First-principles data

Q: What does DFT (r2SCAN) give for an In atom (neighbours O at 2.05, 2.14, 2.14 and 2.29 Å; nearest metal Ga at 3.18 Å; 1.88 Å from the defect) with the most spin in its sphere at an O vacancy (charge +1; the missing O was bonded to 3 In; nearest metals In at 1.9 Å, In at 2.2 Å, In at 2.3 Å, Ga at 3.0 Å and Zn at 3.1 Å) in amorphous In-Ga-Zn oxide (In:Ga:Zn = 4:2:3) (remark: not checked against measurements; a learned potential made the glass; it may ionize in a larger cell; this method's Ga and In couplings were 30 to 70% too small in two measured radicals; the isotropic part lacks core polarization; this form is never the stable one in HSE06)?
A: The isotropic ¹¹⁵In hyperfine coupling is 2132 MHz, the principal ¹¹⁵In hyperfine value (smallest in size) is 2066 MHz, the principal ¹¹⁵In hyperfine value (middle in size) is 2068 MHz and the principal ¹¹⁵In hyperfine value (largest in size) is 2261 MHz.

Q: What does transition-state theory on HSE06-D3(BJ)//r²SCAN+rVV10 give for the reaction O-H* + WCl5 → O-WCl4* + HCl on a-HfO$_{2}$ with a surface OH coverage of 6.7 per nm² (lateral cell area 1.19 nm², under 10 Pa of gas) (remark: not checked against measurements; one patch of a glass that a learned potential made; other bonds change too; with estimated vibrations)?
A: The Arrhenius activation energy of desorption of the gaseous product (250 °C) is 0.44 eV and the log10 of the rate constant of desorption of the gaseous product in s⁻¹ (250 °C) is 12.6.

Q: What does ωB97M-V/SMD//B3LYP-D4 with no outer waters give for the aqueous conversion of [Sr(SO4)(H2O)7] (dodecahedral, singlet, ligand bound by 1 sulfuryl O) to [Sr(SO4)(H2O)6] (pentagonal bipyramidal, singlet, ligand bound by 1 sulfuryl O) (balanced by liquid water; ligand, in any protonation state: sulfate) (remark: not checked against measurements)?
A: The standard Gibbs energy change at 25 °C is -0.5 kJ/mol.

Q: What does DFT (r2SCAN) give for LiTaO$_{3}$ [R3c, no. 161] (LiNbO$_{3}$ prototype, [2$\bar{1}$$\bar{1}$0] compression, all other stresses zero)?
A: The transverse strain (perpendicular to the load and to [01-10], at 12% compressive strain) is 3.3 %, the transverse strain (perpendicular to the load and to [01-10], at 14% compressive strain) is 3.9 %, the transverse strain (perpendicular to the load and to [01-10], at 15.4% compressive strain) is 4.4 %, the transverse strain (perpendicular to the load and to [01-10], at 16% compressive strain) is 4.5 %, the transverse strain (perpendicular to the load and to [01-10], at 17% compressive strain) is 4.8 % and the transverse strain (perpendicular to the load and to [01-10], at 18% compressive strain) is 5.3 %.

Task: estimate the binary-encounter-Bethe (BEB) theory on Hartree-Fock orbitals with an ωB97M-V threshold result for gaseous H2O2 (name: hydrogen peroxide).
Answer: peak total electron-impact ionization cross section 3.80 Å²

Q: What does r²SCAN+rVV10 give for the etch step (*N)2(*NH)SnF + HF(g) → (*N)2SnF2···*NH2 (HF adding across the Sn-N back bond (to *NH); Sn in place of the reacting Si atom) on β-phase Si$_{3}$N$_{4}$ (0001) surface functionalized with NH$_{2}$ at 6.0 groups/nm² and NH at 6.0 groups/nm² (A$_{cell}$ = 1.50 nm²) (remark: the saddle may be that of another motion)?
A: The Sn-F distance at the transition state (a bond that the reaction forms) is 2.82 Å, the N-H distance at the transition state (a bond that the reaction forms) is 1.49 Å and the F-H distance at the transition state (a bond that the reaction breaks) is 1.02 Å.

Q: What does r²SCAN+rVV10 give for one Co atom on free-standing pristine monolayer GaS (at its deepest site)?
A: The distance from the sheet's mid-plane is 0.00 Å, the Bader charge of Co is -0.16 e, the Hirshfeld moment of Co is 0.94 μB, the net spin moment is 1 μB and the shortest Co-Ga distance is 2.39 Å.

Q: What does DFT (LDA) give for rutile GeO2 (stress-free, space group P42/mnm, the ideal rutile cell's axes a ≤ b) (remark: this method missed its lab check)?
A: The lattice constant a is 4.382 Å, the lattice constant b is 4.382 Å, the lattice constant c is 2.867 Å and the volume per formula unit is 27.52 Å³.

Q: What does r²SCAN+rVV10 give for one Ar atom in amorphous ZrO2 (remark: not checked against measurements; a learned potential made the glass; in some cells a lower path may be missing, or what the saddle joins is unconfirmed, or the barrier is only a lower bound for its path)?
A: The barrier to permeation (highest point of the easiest path through the glass, relative to the free gas, median over 5 cells) is 5.27 eV, the barrier to permeation with zero-point energy (highest point of the easiest path through the glass, relative to the free gas, median over 5 cells) is 5.31 eV, the barrier to diffusion (highest point of the easiest path through the glass, relative to the lowest site, median over 5 cells) is 4.01 eV and the barrier to diffusion with zero-point energy (highest point of the easiest path through the glass, relative to the lowest site, median over 5 cells) is 4.01 eV.

Q: What does DFT (r2SCAN) give for Mg on the Hf site in HfZrO$_{4}$ [P$\bar{1}$, no. 2] (chemically ordered alloy) (remark: this charge state isn't settled)?
A: The distance from the Mg atom to its nearest neighbour, O (charge +1) is 2.05 Å and the displacement of the Mg atom from the lattice site (charge +1) is 0.36 Å.

Q: What does DFT (r2SCAN) give for vacancy-assisted diffusion of substitutional Si on Zn sites in ZnO (path: the lowest for long-range travel within one plane, charge 0) (remark: not checked against measurements)?
A: The migration barrier is 2.57 eV.

Q: What does DFT (r2SCAN) give for an O atom (bonded to 1 In and 2 Ga; 2.91 Å from the defect) at interstitial H (charge +1; as a hydroxyl; nearest metals Zn at 2.4 Å, In at 2.5 Å, In at 2.7 Å, In at 2.7 Å and Zn at 3.6 Å) in amorphous InGaZnO4 of low density (5.24 g/cm³) (remark: such values missed their lab check; a learned potential made the glass)?
A: The quadrupole coupling C_Q of ¹⁷O is 5.01 MHz and the field-gradient asymmetry η is 0.31.

Task: estimate the CCSD(T)//ωB97X-D3(BJ) result for gaseous PH2(SMe) (name: (methanethiolato)phosphine) (remark: not checked against measurements; the ion is at best metastable).
Answer: adiabatic electron affinity -0.19 eV and anion vertical detachment energy 1.07 eV

Task: estimate the DFT (r2SCAN) result for B_Ga at an (a+c)-type threading mixed dislocation in GaN [P6$_{3}$mc, no. 186] (Burgers vector b = 1/3⟨11-23⟩, ξ ∥ [0001], glide plane (1$\bar{1}$00), most stable core structure found, defect spacing of 10.4 Å along the dislocation line) (remark: this method missed its lab check in Si; may not be converged with the cell's size; the clean core glided as it trapped holes).
Answer: binding energy to the dislocation (positive if they attract, Fermi level 0.5 eV above the valence band) 2.53 eV and binding energy to the dislocation (positive if they attract, Fermi level 1.99 eV above the valence band) 2.53 eV

Q: What does a collision-limit estimate on r²SCAN-D4//PBE0-D3(BJ) give for the gas-phase reaction SnCl(OH)3 → SnCl(OH)2 + OH (remark: not checked against measurements)?
A: The log10 of an upper bound on the high-pressure rate constant in s⁻¹ (200 °C) is -20.4, the log10 of an upper bound on the high-pressure rate constant in s⁻¹ (300 °C) is -13.8 and the log10 of an upper bound on the high-pressure rate constant in s⁻¹ (400 °C) is -9.2.

Task: estimate the r²SCAN+rVV10//rev-vdW-DF2 result for the H-elimination step cyclo[CCH(O)CH$_{2}$CHCHCH]* → cyclo[CCH(O)CHCHCHCH]* + H* on an Ru(10$\bar{1}$1) slab (remark: not checked against measurements).
Answer: reaction energy (each species adsorbed separately) -0.58 eV

Task: estimate the DFT (r2SCAN) result for an In atom (bonded to 5 O; 3.91 Å from the defect) at an O vacancy holding one H (charge +1; as H on metal; the missing O was bonded to 3 In; nearest metals In at 2.1 Å, In at 2.3 Å, In at 3.1 Å, In at 3.7 Å and In at 3.9 Å) in amorphous In2O3 (remark: not checked against measurements; a learned potential made the glass; includes a lasting rearrangement of the glass; without the cell's charged background, about 0.2 eV higher per unit of positive charge; with the core hole its sign may differ).
Answer: initial-state In 1s binding-energy shift (relative to its element's mean in the defect-free film) -0.18 eV and initial-state In 1s binding-energy shift (relative to the same atom without the defect) -0.17 eV

Task: estimate the LAK result for N on O's site in a stack of monoclinic HfO2(001) between TaC(001) electrodes (9.1 Å from the electrode's outer plane at interface 1, in the monoclinic HfO2, at a site bonded to 3 Hf, 7.5×10¹³ per cm²) (remark: one site in one model; not checked against measurements).
Answer: formation energy at the electrode's Fermi level (against N2 molecules and O2 molecules) 2.90 eV

Task: estimate the r²SCAN-D4//ωB97X-D3(BJ) result for the vapor-phase oxidative addition (OA) step W(CO)$_{5}$ + SiH$_{2}$Cl$_{2}$ → W(SiH$_{2}$Cl)Cl(CO)$_{5}$ (remark: the same calculation in ωB97M-V missed its lab check on transition metals' reaction enthalpies).
Answer: reaction enthalpy at 298 K -21.3 kJ/mol

Q: What does r²SCAN on r²SCAN+rVV10 geometries give for a C atom (bonded to 3 H and F) of gaseous fluoromethane (CH3F) (free molecule)?
A: The Bader charge of C (ground state) is 0.55 e and the Bader charge of C (with the core hole, counting its charge) is -0.44 e.

Task: estimate the hybrid DFT (HSE06) result for the B-Fe pair ($\mathrm{B_{Si}}$–$\mathrm{Fe_{i}}$) in Si (charge 0, spin 3/2, about C3v symmetry, nucleus: Si with 4 Si at 2.35 to 2.36 Å, 4.62 Å from the atom with the most spin, mean of 3 alike) (remark: the isotropic part lacks core polarization).
Answer: isotropic ²⁹Si hyperfine coupling a -3.68 MHz and axial ²⁹Si hyperfine coupling b (A∥ = a + 2b) -0.45 MHz

Task: estimate the r²SCAN ΔSCF on r²SCAN+rVV10 geometries result for a Si atom (in C2H6FSi; bonded to F and 2 C, and to O of the surface) of reacted SiMe3F (split into C2H6FSi (on Al and O) and CH3 (on Al)) on bare α-Al2O3(0001) (coverage 0.73 per nm²) (remark: its lab check passed, but had no case like this; other products may be lower).
Answer: core-level Si 2p3/2 binding energy (from the vacuum level of the adsorbate-free surface, calibrated to one measured line) 107.67 eV

Task: estimate the LDA on r²SCAN geometries result for the (111) ISF in BAs [F$\bar{4}$3m, no. 216] (normal strain of −3% across the plane (negative = compressive), σ$_{⊥}$ held at the resulting value and its work included) (remark: not checked against measurements).
Answer: fault energy 87.4 mJ/m²

Q: What does PBE0-D3(BJ)//ωB97X-D3(BJ) give for electron-impact ion-pair formation from gas-phase CH$_{2}$(SiH$_{3}$)$_{2}$ giving rearranged SiH$_{3}$CHSiH$_{3}$⁺ and H⁻ (parent molecule: 1,3-disilapropane) (remark: not checked against measurements)?
A: The thermochemical threshold energy at 0 K is 9.74 eV.

Task: estimate the r²SCAN+rVV10 result for AsH$_{3}$ adsorbate on the clean (110) surface of molybdenum (molecular adsorbate, areal density 0.89 nm⁻²) (remark: at best metastable, as a reacted form is lower in r2SCAN+rVV10).
Answer: net Bader charge on the adsorbate 0.00 e and work function change on adsorption -0.48 eV

Q: What does B3LYP-D4/C-PCM give for the first intermediate in the aqueous cleavage of the Si-O bond of Si(CH3)(OH)2-OSiH3 (a cluster model of a low-k organosilicate) by HF with H3O⁺ (3 further explicit waters, etchant at 1 mol/L, its parts already together, associative path; at this point: adduct)?
A: The Si-O distance (bond to the leaving group) is 1.656 Å, the Si-F distance (new bond) is 1.707 Å and the angle between the new bond and the bond to the leaving group is 94 degrees.

Q: What does PBE0-D3(BJ)//ωB97X-D3(BJ) give for the gas-phase dissociative ionization e⁻ + InCl2(OtBu) → InCl(OtBu) + Cl⁺ + 2 e⁻ (remark: not checked against measurements)?
A: The thermochemical threshold energy at 0 K is 16.62 eV.

Q: What does DFT (PBEsol) give for a lone Fe ad-atom on Ag(111) (remark: the same calculation in r2SCAN+rVV10 missed its lab check on barriers)?
A: The hopping diffusion barrier in the easiest direction is 0.082 eV.

Q: What does RPBE//rev-vdW-DF2 give for the reaction Ta(N(CH3)2)4(NH3)* → Ta(N(CH3)2)4* + NH3* on N-terminated ε-TaN(10-11) (remark: this method puts whole depositions too far uphill)?
A: The reaction energy (each species adsorbed separately) is -1.95 eV.

Task: estimate the DFT (r2SCAN) result for monoclinic (P21/c) HfO2 with La on 6.25% of the cation sites and compensating vacancies on 1.56% of the O sites (clamped to the polar phase's (001) plane at +3% biaxial strain, in its own lowest orientation, one quasi-random Hf30La2O63 cell) (remark: not checked against measurements).
Answer: shortest edge of the pseudocubic cell 5.119 Å, middle edge of the pseudocubic cell 5.208 Å and longest edge of the pseudocubic cell 5.439 Å

Q: What does optB88-vdW//r²SCAN+rVV10 give for the reaction [C2H3O2]* + Mo(C6H6)2 → [C2H3O2]Mo(C6H6)* + C6H6 at a full inhibitor layer of acetic acid (bound by AcOH → C2H3O2* + ½ H2; 7.4 per nm²), less one molecule per cell, on bare W(110) (1.48 nm² cell) (remark: not checked against measurements; a lower path may exist; from a constrained structure, not a true saddle; the top may be a constrained point on the way into the layer; the true top may be higher)?
A: The activation barrier (from the adsorbed state) is 3.14 eV.

Q: What does rev-vdW-DF2 give for the reaction SiCl3CH3* → CH3* + SiCl3* on Si-terminated IrSi(011) (axes b < a < c) (remark: not checked against measurements)?
A: The reaction energy (each species adsorbed separately) is -1.32 eV.